First-principles data

| Compound | System | Theory | Remark | Result |
|---|---|---|---|---|
| (0001) surface of GaN, three quarters of its topmost gallium atoms capped by OH and the remainder by H₂O, following adsorption of 1.9 HF per square nanometer | reaction HF(g) → HF(surface, split or whole), 1.05 nm² cell | HSE06//r2SCAN+rVV10 | not checked against measurements; the polar slab has an unscreened field; the starting surface has a lower form | mean ΔE_rxn from zero up to this coverage -1.02 eV; avg. reaction energy, initial coverage 1.0 nm⁻², final coverage as stated -0.90 eV |
| rearranged configuration of a-Si₃N₄ with surface NH₂ and NH after F-for-NH₂ substitution at 2.6 nm⁻² | reaction NH2(surface) + HF(g) → F(surface) + NH3(g), 1.16 nm² cell | HSE06//r2SCAN+rVV10 | not checked against measurements; its edge-sharing tetrahedra may be unusually reactive; one patch of a glass that a learned potential made | mean ΔE_rxn from zero up to this coverage -1.01 eV; avg. reaction energy, initial coverage 1.7 nm⁻², final coverage as stated -0.90 eV |
| F-exchanged Si(111):Cl (one Cl per top Si atom) with 7.8 Cl per nm² converted to F | reaction Cl(surface) + 1/2 F2(g) → F(surface) + 1/2 Cl2(g), 1.15 nm² cell | RPBE//r2SCAN+rVV10 | r2SCAN+rVV10 missed its lab check on metals | mean ΔE_rxn from zero up to this coverage -2.06 eV |
| Pt(110) + 13.8 Cl/nm² (adsorbed on the bare surface) | reaction 1/2 Cl2(g) → Cl(surface), 0.87 nm² cell | rev-vdW-DF2//r2SCAN+rVV10 | r2SCAN+rVV10 missed its lab check; a rebuilt layer, which a real surface needn't reach; its electronic state is in doubt; r2SCAN+rVV10's magnetism here may be an artefact | mean ΔE_rxn from zero up to this coverage -1.25 eV; avg. reaction energy, initial coverage 9.2 nm⁻², final coverage as stated -0.61 eV |